WTi$_{3}$O$_{8}$ (C2/m), biaxial ε$_{∥}$ = +2%, (001) plane
functional: AM05
remark: doubtful: the result may owe much to the strain of another method's geometry
magnetic moment per atom: 0.07 μB per atom

Sr$_{3}$VMn$_{2}$O$_{9}$ (R-3m)
functional: PBE+U
magnetic moment per atom: 0.47 μB per atom

MoReS2Se2 (P-6m2)
functional: PBE
magnetic moment per atom: 0.05 μB per atom

Ni$_{4}$Cu$_{3}$Sn$_{7}$ (P3m1)
functional: LDA
magnetic moment per atom: 0.02 μB per atom

Cs$_{2}$TlVO$_{4}$ (P2$_{1}$/m)
functional: r2SCAN
magnetic moment per atom: 0.00 μB per atom

VAsCl (Amm2), -1.5% biaxial strain in the (100) plane
functional: vdW-DF
magnetic moment per atom: 0.02 μB per atom

VPBr, sheet, +2% biaxial strain in its plane
functional: PBE
remark: doubtful
magnetic moment per atom: 0.09 μB per atom

Gd2Ir3Si5 (Ibam)
functional: PBE+U
magnetic moment per atom: 0.00 μB per atom

SrMnSnO$_{4}$ (P2$_{1}$2$_{1}$2$_{1}$)
functional: r2SCAN
magnetic moment per atom: 0.00 μB per atom

Sr2TiMnO6 (Fm-3m)
functional: r2SCAN
magnetic moment per atom: 0.00 μB per atom

Ru$_{4}$GeSi (P-6m2)
functional: r2SCAN
magnetic moment per atom: 0.40 μB per atom

MoFeSn (P6$_{3}$/mmc), biaxial ε$_{∥}$ = -3%, (0001) plane
functional: PBE
magnetic moment per atom: 0.00 μB per atom

CdMn$_{2}$SnO$_{6}$ (R3)
functional: AM05
magnetic moment per atom: 0.80 μB per atom

NiPt (R-3m)
functional: LDA
magnetic moment per atom: 0.47 μB per atom
experiment: NiPt (disordered, Fm-3m): saturation moment per atom = 0.25 μB (disordered, vibrating sample magnetometer)

Mn$_{2}$TlP$_{3}$ (P-6m2), at a pressure of 9 GPa
functional: r2SCAN
magnetic moment per atom: 0.61 μB per atom

TiVO$_{4}$ (P-42$_{1}$m)
functional: WC
magnetic moment per atom: 0.17 μB per atom

MnFe2Ni9 (P-3m1), +4.5% biaxial strain in the (0001) plane
functional: PBE
magnetic moment per atom: 1.25 μB per atom

LaFeS$_{3}$ (R3m)
functional: LDA
magnetic moment per atom: 0.00 μB per atom

MgCdCu$_{2}$O$_{4}$ (Pm)
functional: PBEsol
magnetic moment per atom: 0.15 μB per atom

CoNiSi (F-43m)
functional: PBE
magnetic moment per atom: 0.53 μB per atom

MoTiCr$_{2}$N$_{4}$ (P2/m)
functional: WC
magnetic moment per atom: 0.51 μB per atom

Cd$_{2}$CoGeO$_{5}$ (P2$_{1}$)
functional: PBE+U
magnetic moment per atom: 0.33 μB per atom

ZrMnNi2 (Amm2)
functional: PBEsol
magnetic moment per atom: 0.93 μB per atom

ZrVCSi (R3m)
functional: AM05
magnetic moment per atom: 0.08 μB per atom